Computed values

crystal & space group & case & method & remark & result \\
\hline
parkerite-type Rh$_{3}$Bi$_{2}$Se$_{2}$ & - & - & BLYP & - & DOS near E$_{F}$ (about ±0.4 eV) 0.503 states/eV per atom \\
Ca$_{2}$PtZn$_{3}$Ga$_{4}$ & P$\bar{4}$m2, #115 & - & DFT (PBEsol) & doubtful & DOS near E$_{F}$ (about ±0.4 eV) 0.391 states/eV per atom \\
bcc Au & - & Co substitutional, site fraction 1/32 & BEEF-vdW & - & DOS near E$_{F}$ (about ±0.4 eV) 0.382 states/eV per atom; spin polarisation of the electronic states near the Fermi level -28.85 %; largest on-site spin moment 1.674 Bohr magnetons \\
MgScGa & P31m & neutral Ga vacancy (next to 6 Mg and 3 Sc), 27-atom cell & r2SCAN meta-GGA & - & DOS near E$_{F}$ (about ±0.4 eV) 0.437 states/eV per atom \\
Mn$_{5}$Si$_{3}$ & P6$_{3}$/mcm, #193 & - & optB88-vdW & - & DOS near E$_{F}$ (about ±0.4 eV) 1.149 states/eV per atom \\
In$_{7}$N$_{3}$P$_{3}$As & Cm, #8 & Pb replacing In (site 3 of 7), site fraction 1/14 & HSE06 hybrid DFT & - & DOS near E$_{F}$ (about ±0.4 eV) 0.112 states/eV per atom \\
A15 V3Pd & Pm-3n & Hf substituting for V, 1 in 24 & HISS & - & DOS near E$_{F}$ (about ±0.4 eV) 0.613 states/eV per atom \\
MgAg12Sn3 & P4/mmm & neutral Ag vacancy (site 1 of 5), 32-atom cell & revTPSS & - & DOS near E$_{F}$ (about ±0.4 eV) 0.329 states/eV per atom \\
Mg$_{3}$YRhNi$_{7}$ & Cm, #8 & Ca replacing Mg (next to 1 Mg, 9 Ni, 3 Rh and 3 Y), site fraction 1/9 & DFT (PBEsol) & - & DOS near E$_{F}$ (about ±0.4 eV) 0.914 states/eV per atom \\
ZrInSb$_{2}$ & Amm2, #38 & neutral Zr on the Sb site (5-fold site), cell size N$_{atoms}$ = 24 & DFT (PBEsol) & - & DOS near E$_{F}$ (about ±0.4 eV) 0.479 states/eV per atom \\
HfCoSi & Pnma, #62 & Mo replacing Co, site fraction 1/8 & SOGGA11 & - & DOS near E$_{F}$ (about ±0.4 eV) 0.688 states/eV per atom \\
MnFe$_{3}$Ni$_{8}$ & F222, #22 & neutral Fe-site vacancy (next to 2 Mn and 10 Ni), cell size N$_{atoms}$ = 36 & DFT (PBEsol) & - & DOS near E$_{F}$ (about ±0.4 eV) 1.079 states/eV per atom; spin polarisation of the electronic states near the Fermi level -33.08 %; net μ$_{spin}$ per cell 45.48 Bohr magnetons; largest on-site spin moment 3.098 Bohr magnetons \\
La$_{4}$Sn$_{3}$ & I$\bar{4}$3d, #220 & neutral C interstitial defect, cell size N$_{atoms}$ = 28 & HISS & doubtful: the average over energy may be far from the value at the Fermi level itself, and can even change the other way & DOS near E$_{F}$ (about ±0.4 eV) 0.312 states/eV per atom \\
Ti$_{10}$AuSb$_{5}$ & C2, #5 & - & AM05 & - & DOS near E$_{F}$ (about ±0.4 eV) 0.973 states/eV per atom \\
TaV$_{2}$W$_{2}$Si$_{10}$ & I4/mmm, #139 & Mo replacing W, 25% Mo doping & HISS & - & DOS near E$_{F}$ (about ±0.4 eV) 0.217 states/eV per atom \\
Y8Ge5Te & I-4 & Si substituting for Ge (site 1 of 2), 1 in 10 & HSE06 hybrid DFT & - & DOS near E$_{F}$ (about ±0.4 eV) 0.615 states/eV per atom \\
ScV$_{2}$Ga$_{4}$ & I4/mmm, #139 & neutral Sc on the vanadium site, cell size N$_{atoms}$ = 28 & r2SCAN meta-GGA & doubtful: the cells may be in different spin or electronic states, so their differences needn't come from the stated change & DOS near E$_{F}$ (about ±0.4 eV) 0.411 states/eV per atom; spin polarisation of the electronic states near the Fermi level -6.17 %; net μ$_{spin}$ per cell 1.436 Bohr magnetons; largest on-site spin moment 1.710 Bohr magnetons \\
La$_{2}$FeAlC & P4/mmm, #123 & - & rMS-RPBEl & - & DOS near E$_{F}$ (about ±0.4 eV) 0.658 states/eV per atom; spin polarisation of the electronic states near the Fermi level 4.93 %; largest on-site spin moment 1.404 Bohr magnetons \\
ZrNbSi2As2 & P4mm & - & HSE06 hybrid DFT & - & DOS near E$_{F}$ (about ±0.4 eV) 0.228 states/eV per atom \\
pyrite-type PdSe$_{2}$ & - & Ca replacing Pd, site fraction 1/16 & DFT (PBEsol) & - & DOS near E$_{F}$ (about ±0.4 eV) 0.543 states/eV per atom \\
Pt$_{4}$Cu$_{5}$ & I4/mmm, #139 & - & mBEEF & - & DOS near E$_{F}$ (about ±0.4 eV) 0.738 states/eV per atom \\
TiMoSe$_{3}$Te & P3m1, #156 & As replacing Se (site 2 of 3), site fraction 1/12 & r2SCAN+rVV10 & - & DOS near E$_{F}$ (about ±0.4 eV) 0.450 states/eV per atom \\
CsCl-type VRu & - & Cr replacing vanadium, 25% Cr doping & optB86b-vdW & - & DOS near E$_{F}$ (about ±0.4 eV) 1.311 states/eV per atom; spin polarisation of the electronic states near the Fermi level 26.61 %; net μ$_{spin}$ per cell 3.434 Bohr magnetons; largest on-site spin moment 2.412 Bohr magnetons \\
Ti$_{5}$RhPd$_{4}$ & P4/mmm, #123 & - & r2SCAN+SOC & - & DOS near E$_{F}$ (about ±0.4 eV) 1.145 states/eV per atom \\